DFT results

Task: estimate the GGA-PBE result for ZrSi2O6 in No. 21 ((001)-plane biaxial strain: +1.5%) (remark: doubtful).
Answer: directional harmonic mean hole mass ⟨1/mh*⟩⁻¹ 2.027 m0